compound  symmetry  system  method  remark  result
free film of θ (C2/m) Al2O3  -  bare, from bulk and surface energies alone  r2SCAN+rVV10  this method missed its lab check  thickness below which it is more stable than the α (corundum, R-3c) phase (at that phase's density) 3.9 nm
amorphous Ta2O5 with 4.7 OH per nm²  -  reaction Hf(OtBu)4 → Hf(OtBu)3* + OtBu* (Hf(OtBu)4 = tetrakis(tert-butoxo)hafnium), 1.27 nm² cell, gas at 10 Pa  transition-state theory on optB88-vdW//r2SCAN+rVV10  r2SCAN+rVV10 missed its lab check on sticking probabilities; crowded by its periodic images; one patch of a glass that a learned potential made; the product can fall back, so it assumes a further step that takes 1 s; the slab has a lower form; with estimated vibrations  base-10 logarithm of the per-site net rate in s⁻¹ at 150 °C, assuming no competing reactions -4.9; base-10 logarithm of the per-site net rate in s⁻¹ at 250 °C, assuming no competing reactions -4.5; base-10 logarithm of the per-site net rate in s⁻¹ at 350 °C, assuming no competing reactions -4.2; base-10 logarithm of the per-site net rate in s⁻¹ at 450 °C, assuming no competing reactions -4.3
niobium disilicide  P6_222  Pt atom occupying a Si lattice site  LAK + defect scattering theory  not checked against measurements  direction-averaged residual resistivity per atomic percent in the dilute limit 68.3 μΩ cm per at.%
gas-phase dissociation InMe2(StBu)⁺ → InMe(StBu) + CH3⁺  -  -  ωB97M-V//ωB97X-D3(BJ)  not checked against measurements  fragmentation energy at 0 K 4.60 eV